First-principles data

A Zn atom (bonded to 4 O; 3.09 Å from the defect) at an O vacancy (charge +2; the missing O was bonded to 4 Zn; nearest metals Zn at 1.6 Å, Zn at 1.9 Å, Zn at 2.2 Å, Zn at 2.5 Å and Zn at 3.1 Å) in a-GaZnO (Ga:Zn = 1:5) was studied in LAK on r2SCAN geometries (remark: such values missed their lab check; a learned potential made the glass; includes a lasting rearrangement of the glass), where its quadrupole coupling C_Q of ⁶⁷Zn equals 39.5 MHz.